## Ta5NbW6 in Immm, (001) surface, 13.6 Å film
DFT (PBEsol) results
DOS within ~0.2 eV of E_F: 0.801 states/eV per atom

## Mg4In3 in P63/m, (0001) surface, 7.9 Å film
r2SCAN meta-GGA results
remark: doubtful
DOS within ~0.2 eV of E_F: 0.348 states/eV per atom

## TiFeIrGa intermetallic in F-43m, (110)-oriented surface, 8.4 Å thin film
r2SCAN meta-GGA results
remark: doubtful
DOS within ~0.2 eV of E_F: 0.731 states/eV per atom
near-E_F spin polarization: -26.38 %
largest atomic spin magnetic moment: 2.630 μB

## TaCo2Al in Fm-3m, (110) surface, 8.3 Å film
HISS results
DOS within ~0.2 eV of E_F: 0.255 states/eV per atom
near-E_F spin polarization: 39.76 %
largest atomic spin magnetic moment: 1.639 μB